Computed values

Ta₈Co (space group #139), -3% (001) biaxial strain by hybrid DFT (HSE06) → average volume per atom 16.6 Å^3/atom
V₃Pd₂Pt (space group #123), uniaxial strain ε = +1.6% along [110] by DFT (LDA) → N(E) within ~0.2 eV of EF 0.898 states/eV per atom